With r2SCAN+rVV10, we obtain for a shorted MIM capacitor with a wurtzite AlN(0001) layer and SrIrO<sub>3</sub>(001) electrodes (IrO<sub>2</sub> termination) (8 cation planes thick, cubic perovskite SrIrO3 strained to fit the film, single domain) (remark: this method missed its lab check; an electrode reconstructed; an interface reacted; includes any change in the interface's bonding) a Φ<sub>n</sub>(P away from electrode) − Φ<sub>n</sub>(P toward electrode) of 0.49 eV, an electron barrier change ΔΦ<sub>n</sub> upon switching, scaled to the thick-film limit (polarization away from the electrode minus toward it) of 0.50 eV and a screening length λ<sub>eff</sub> of 0.016 Å.